{"formula": "amorphous InGaZnO4 (cooled at 270 K/ps)", "case": "O atom (bonded to 1 Ga and 2 Zn; 3.97 Å from the defect) at an O vacancy (charge 0; the missing O was bonded to 1 In, 1 Ga and 2 Zn; nearest metals Zn at 1.8 Å, Ga at 1.9 Å, In at 2.0 Å, Zn at 2.5 Å and Zn at 3.7 Å)", "xc": "LAK on r²SCAN geometries", "remark": "such values missed their lab check; a learned potential made the glass", "NQCC C_Q for ¹⁷O [MHz]": 4.48}